Simulation summary

According to r²SCAN on HSE06 geometries, Re on Ga's site in wurtzite GaN (P63mc) (charge +1, spin 1/2, about Cs symmetry, nucleus: N with 1 Re at 1.93 Å and 3 Ga at 1.98 to 2.00 Å, 1.93 Å from the atom with the most spin, mean of 2 alike) (remark: the sign means little, as η is near 1) has a quadrupole coupling eQVzz/h of ¹⁴N of 0.28 MHz.
At the r2SCAN level, F_O in amorphous In-Ga-Zn-O (In:Ga:Zn = 2:1:2) (at an O site originally bonded to Ga at 1.78 Å, Ga at 1.91 Å, In at 2.15 Å) (remark: a learned potential made the glass; not checked against measurements; one site in one model) shows a Fermi level, counted upwards from the conduction band minimum, at which the ion takes two electrons and parts into a neutral O vacancy and a distant ion (charge +1) of 0.84 eV.
At the optB88-vdW//rev-vdW-DF2 level, the fragmentation of surface-bound Al(CH₃CH(CH₂)CH₃)(CH₂CHCH₂) into Al(CH₂CHCH₂) and CH₃CH(CH₂)CH₃ adsorbates on the aluminum-terminated (101̄1) facet of Ni₂Al₃ (remark: the same calculation in rev-vdW-DF2 missed its lab check) shows an activation barrier from the adsorbed reactant of 0.66 eV.
At the r²SCAN with a full core hole level, an O atom (neighbours Zn at 1.90 Å (which has 4 O), Zn at 1.98 Å (4 O), Zn at 1.98 Å (4 O), Zn at 2.03 Å (4 O)) in amorphous Ga-Zn-O with Ga:Zn = 1:2 (defect-free, quenched sample 4, 1 eV broadening, energy scale calibrated to ZnO's measured peak) (remark: such values missed their lab check; a learned potential made the glass) shows an onset of the O K-edge absorption (where the cross-section reaches 0.25 Mb) of 532.28 eV, a centroid of the O K-edge absorption (over 528 to 548 eV) of 538.49 eV, a peak energy of the O K-edge absorption (1st of 3 peaks) of 535.0 eV, a peak energy of the O K-edge absorption (2nd of 3 peaks) of 542.6 eV and a peak energy of the O K-edge absorption (3rd of 3 peaks) of 545.6 eV.
At the LC-ωPBE-D3(BJ)/SMD//B3LYP-D4 level, Ge–O bond cleavage by aqueous F⁻ in Ge(OH)₃-OSiH₃ (a cluster model of SiGe oxide) (1 further explicit water, etchant at 1 mol/L, associative path) (remark: this method missed its lab check; the change with temperature is unreliable; with so few waters the barrier may be far off) shows a log10 of the Eyring rate per bond in s⁻¹ (80 °C, 1 mol/L of etchant) of 3.6.
At the r²SCAN+rVV10 level, one H2 molecule in amorphous LaAlO3 (at one cell's bottleneck, in a ring of 2 Al, 4 La and 6 O atoms, centred 1.61 Å from the nearest atom of the undisturbed glass, closest contact H to O 1.61 Å, at the transition state) (remark: a learned potential made the glass; bonds of the glass change; for the intact gas, which may also react with the glass) shows a Bader charge of the molecule of -0.06 e, a bond length in the molecule of 0.783 Å, a largest displacement of an atom of the glass of 0.63 Å and a strain energy of the glass of 0.80 eV.
According to r²SCAN+rVV10, Cl at the coincidence interface of Cu(111) with two sheets of 2H-MoS2 (one solute atom per 1.04 nm², matched at 19:12 surface cells, rotated by 6.6°, MoS2 strained by -0.2% and -0.2%) (remark: not checked against measurements; an idealized interface, with no sites tried inside the MoS2; includes a transfer of charge that parted faces wouldn't have) has a free-surface segregation energy from a substitutional site in bulk Cu (negative if bound) (solute on the MoS2 fracture surface) of -1.11 eV.
According to harmonic transition-state theory on r²SCAN+rVV10//rev-vdW-DF2, the reaction IrCp(CO)2* → Ir(CO)2* + (Cp)* on Ir(111) precovered with 5.0 O per nm² (1.61 nm² cell) (remark: the same calculation in rev-vdW-DF2 missed its lab check on clean surfaces' barriers; an adsorbate's ring lies on the surface, and has nearly left its metal; DFT didn't follow the whole path; may be too fast, as any rise to the separated fragments isn't counted) has a log10 of the forward rate constant in s⁻¹ (200 °C) of 8.4, a log10 of the forward rate constant in s⁻¹ (300 °C) of 9.2 and a log10 of the forward rate constant in s⁻¹ (400 °C) of 9.8.
According to optB88-vdW//rev-vdW-DF2, the reaction RhCl₃* + B* → RhCl₂* + BCl* on Rh(111) precovered with 23.8 B per nm² (1.01 nm² cell) (remark: the same calculation in rev-vdW-DF2 missed its lab check on clean surfaces' barriers; the surface itself rearranges; the layer rearranges into a lower form than its reference; an adsorbed state may be short-lived; it may split as it lands; the layer has a lower arrangement that the search missed; the barrier may be too high, as the path starts above the reactants' lowest state) has an activation barrier from the separately adsorbed reactants of 1.41 eV.
At the PBEsol ΔSCF on r²SCAN+rVV10 geometries level, a surface Ge atom (bonded to 3 Ge, and to N of the adsorbate; 0.5 Å below the adsorbate-free surface's top heavy atom) beside the adsorbed product of the step NH3 → NH2* + H* (NH3 dissociates at a bond to H) on bare Ge(100), with buckled dimers (p(2×2)) (coverage 0.78 per nm²) (remark: a 3p hole stands in for the 3d one; the product may have lower forms) shows a core-level Ge 3d5/2 binding energy (from the vacuum level of the adsorbate-free surface, calibrated to one measured line) of 34.05 eV and a core-level Ge 3d5/2 binding-energy shift (relative to the substrate's own line) of 0.23 eV.
According to r2SCAN, an In atom (bonded to 5 O and 1 H; to 6 O without the defect; 2.16 Å from the defect) at an O vacancy holding one H (charge +1; as H on metal; the missing O was bonded to 2 In and 1 Ga; nearest metals Ga at 1.8 Å, In at 2.2 Å, In at 2.3 Å, In at 3.6 Å and Ga at 3.7 Å) in amorphous 3:2:1 indium-gallium-zinc oxide (remark: not checked against measurements; a learned potential made the glass; without the cell's charged background, about 0.2 eV higher per unit of positive charge; with the core hole its sign may differ) has an initial-state In 1s binding-energy shift (relative to its element's mean in the defect-free film) of 0.71 eV and an initial-state In 1s binding-energy shift (relative to the same atom without the defect) of 0.61 eV.
At the HSE06 level, interstitial N in InAl3As4 (P-43m) (an ordered alloy) (remark: a lower state may be missing; this method missed its lab check on levels) shows a zero phonon line (electron capture at charge 0) of 1.16 eV, a relaxation energy (electron capture at charge 0) of 0.49 eV, a mean phonon energy (electron capture at charge 0) of 38 meV, a lower bound on the Huang Rhys factor (electron capture at charge 0) of 13.1, a classical barrier to nonradiative capture (electron capture at charge 0) of 0.22 eV and an emission peak if radiative (electron capture at charge 0) of 0.66 eV.
At the r²SCAN+rVV10 level, initially bare rutile GeO2(110), after replacing 2.8 O per nm² by S (1.07 nm² cell) (remark: sensitive to the slab's thickness) shows a mean Bader charge (added S bonded to 2 Ge) of -0.79 e and a mean S-Ge bond length (added S bonded to 2 Ge) of 2.202 Å.
According to r²SCAN+rVV10, a surface Al atom (bonded to 3 N, and to C of the adsorbate; 1.9 Å below the adsorbate-free surface's top heavy atom) beside intact adsorbed SiMe3(NMe2) on AlN(0001), with three F for every four top Al atoms (coverage 1.00 per nm²) (remark: the slab has an unscreened polarization field; a bond of the surface opens) has a shortest bond length Al-N of 1.85 Å, a longest bond length Al-N of 1.87 Å and a bond length Al-C (to the adsorbate) of 2.29 Å.
At the r2SCAN level, a single O atom inserted into amorphous Ti₄₂Si₈N₅₀ (in one cell, at the highest saddle of the easiest endless path, with nearby atoms Si 1.72, Ti 2.15, Ti 2.19, Ti 2.71 Å away, without zero-point energy) (remark: not checked against measurements; the glass itself settled at a site, which makes this unsure; a saddle's energy may be too low, if the glass itself settled; a most stable site has a host atom moved to another place, and a lower one may have been missed; for H in metallic glasses such barriers are mostly above the measured ones; a learned potential made the glass) shows an activation energy of diffusion of 3.88 eV.
At the PBEsol level, the point defect Agᵢ in anatase titanium dioxide (in the lowest form on its migration path) (remark: not checked against measurements) shows a relaxation volume (charge +2, Fermi level at the valence band top) of 10.9 Å³ and a relaxation volume (charge +2, Fermi level at the conduction band bottom) of 8.5 Å³.
At the HSE06 level, an O atom (bonded to 2 Si at 1.59 to 1.66 Å with an angle of 144°; 1.6 Å from the defect's centre; 0.2 Å into the Si from the Si/SiO2 interface at the channel's upper face) at a Si dangling bond (backed by two Si and one O) (charge +1; 1.0 Å into the Si from the Si/SiO2 interface at the channel's upper face) in a stack of Al2O3/SiO2 on Si(001) (remark: one small model of the interface) shows an intrinsic-atomic-orbital (IAO) charge of O (ground state) of -0.86 e.
At the r2SCAN level, the O-S pair (interstitial O and S on Mo's site) in Mo (Im-3m) (108-site supercell, 2.39 Å apart, sharing no host neighbours, O beside 5 Mo) shows a displacement of S off the lattice site of 1.00 Å.
At the r²SCAN-D4/SMD//B3LYP-D4 level, Ge–Ge bond scission by HF₂⁻ in water for the germanium model cluster Ge(OH)F₂–GeH₃ (3 further explicit waters, etchant at 1 mol/L, associative path) (remark: this method missed its lab check; B3LYP-D4 and ωB97M-V disagree, so the saddle may be misplaced; ωB97M-V's barriers for Ge and SiGe are far above those from measured etch rates) shows a Gibbs energy barrier at 25 °C (largest rise from the reactants or any minimum reached first) of 123.5 kJ/mol and a log10 of the Eyring rate per bond in s⁻¹ (25 °C, 1 mol/L of etchant) of -8.8.
At the HSE06 (partly with r²SCAN force constants) + T-matrix and Boltzmann transport level, Pt on Ga's site in ZnInGaO4 (R3m) (ordered model, neutral, 1 unpaired electron, 1e20 defects/cm³, averaged over directions) (remark: the same calculation in r2SCAN missed its lab check; leaves out scattering by the defect's spin or reorientation; the real, disordered material conducts heat much less well) shows a lattice thermal conductivity at 300 K (with only the defect's mass change) of 20.7 W/(m K) and a lattice thermal conductivity at 300 K (with only the defect's force-constant change) of 20.0 W/(m K).
According to r2SCAN, the Hᵢ–N_O center in cuprite (cuprous oxide) (charge 0, Cs symmetry, local vibrational mode: the 3rd highest of 5, a bend or wag of H across its bond to N) (remark: the structure may be metastable in r2SCAN) has a share of the mode's kinetic energy (on the defect's H) of 0.64, a share of the mode's kinetic energy (on the defect's N) of 0.34 and an angle of the motion from a ⟨111⟩ direction (for the defect's H) of 16 degrees.
At the PBEsol on r²SCAN+rVV10 geometries level, an unsupported (201) nanosheet comprising 8 cationic layers of antipolar Pbca-HfO₂ (indexed on a 10.0 × 5.2 × 5.0 Å cell, with 3 H2O taken up on each face per 74 Å² cell) (remark: the same calculation in r2SCAN+rVV10 missed its lab check) shows a surface energy (mean of both faces, relative to the crystal and free H2O at 0 K) of 0.49 J/m² and an energy change from the bare film (per H2O taken up, negative if favorable) of -1.730 eV.
According to PBEsol ΔSCF on HSE06 geometries, an O atom (bonded to 1 Al at 1.75 Å and 1 Zr at 1.94 Å with an angle of 177°; 1.5 Å from the defect's centre; 0.4 Å into the amorphous Al2O3 from the interface) at an O vacancy (charge +2; 0.5 Å into the amorphous Al2O3 from the interface) in a stack of amorphous ZrO₂ on an amorphous Al₂O₃ substrate (remark: atoms' shifts narrowly missed their lab check; one small model of the interface; includes a wider rearrangement of the stack; not converged with the cell's size) has a core-level O 1s binding-energy shift (relative to the same atom without the defect) of -0.09 eV and an initial-state part of the O 1s shift (relative to the same atom without the defect) of -0.03 eV.
According to CCSD(T)//ωB97X-D3(BJ), the gas-phase ligand exchange TiBr4 + Ga(CH3)3 → Ti(CH3)Br3 + Ga(CH3)2Br (remark: not checked against measurements) has a reaction enthalpy at 298 K of 5.5 kJ/mol.